Simulation summary

## cubic yttrium oxide, nitrogen at the oxygen position adjacent to silicon at the yttrium position, net charge -2, at the Y lattice position having 6 O atoms 2.25 to 2.33 Å away
DFT (r2SCAN) results
remark: such values missed their lab check, which had only other elements
initial-state Y 3d BE shift vs. pristine bulk (one atom at 4.4 Å from the defect center, lower-valued of 2 distinct environments there): -0.73 eV
Y 3d BE shift vs. defect-free bulk in the initial-state approximation (single atom 4.4 Å from the defect centre, higher-valued of 2 environments at this distance): -0.66 eV